Simulation summary

Formula & Space group & System & Method & Work function [eV] \\
\hline
D022 Ga3Hf(101) slab & I4/mmm & terminated by Ga over Hf & r²SCAN & 4.5 \\